r²SCAN with HSE06 band edges predicts that a Li dopant on a Sn site (Li_Sn) in rutile SnO₂ in No. 136 (remark: an unsure finite-size correction; the host's gap may be too narrow; the carriers probably lie mostly on the host's atoms) has a charge-state transition level (2-/3-) referenced to the VBM of 2.14 eV and a charge-state transition level (2-/3-) under the CBM of 0.71 eV.